DFT results

Crystal; System; Method; Zero-point vibrational energy (ZPVE) correction to the barrier height, measured from the adsorbed state [eV]; Change in the transition-state energy on including ZPE, versus separated reactants [eV]; ΔZPE_ads before reaction [eV]; ΔZPE of reaction (separated reactants → product) [eV]
Si(001)-(2×1):H surface, apart from the reacting sites; reaction SiH3CH3(g) → SiH3* + CH3* (dissociative adsorption) at neighbouring atoms of two dimers in one row (bare Si and bare Si), lateral cell area of 2.36 nm²; r2SCAN+rVV10; -0.03; -0.02; 0.01; 0.03